Computed values

[transition-state theory on RPBE//r2SCAN+rVV10] (111)-oriented germanium in which every top surface atom carries one H atom, etch step (*Ge)GeH2(OH) + H2O(g) → *GeH + GeH2(OH)2(g) (H2O breaking the last Ge-Ge back bond), 1.25 nm² surface cell (remark: r2SCAN+rVV10 missed its lab check on barriers): log10 reaction rate (s⁻¹ per free site, from gas, 1 Torr, 25 °C) = -22.5, log10 reaction rate (s⁻¹ per free site, from gas, 1 Torr, 250 °C) = -11.9, log10 reaction rate (s⁻¹ per free site, from gas, 1 Torr, 600 °C) = -6.1
[transition-state theory on RPBE//r2SCAN+rVV10] α-cristobalite SiO2(101) with 4.9 single Si-OH groups per nm², reaction O-SbBr2* + H2O → O-SbBr(OH)* + HBr (co-reactant's ligand exchange; following O-H* + SbBr3 → O-SbBr2* + HBr; the grafted Sb is bonded to one O of the surface), 1.63 nm² surface cell (remark: r2SCAN+rVV10 missed its lab check on barriers; a barrierless path may exist; a lower path may exist): base-10 logarithm of the per-site rate (s⁻¹, per free site) of barrier crossing from the gas at 1 Torr and 100 °C = -6.2, base-10 logarithm of the per-site rate (s⁻¹, per free site) of barrier crossing from the gas at 1 Torr and 200 °C = -4.7, base-10 logarithm of the per-site rate (s⁻¹, per free site) of barrier crossing from the gas at 1 Torr and 300 °C = -3.7, base-10 logarithm of the per-site rate (s⁻¹, per free site) of barrier crossing from the gas at 1 Torr and 400 °C = -3.0, log10 of the surface reaction rate constant in s⁻¹, starting from the adsorbed state, at 100 °C = 2.8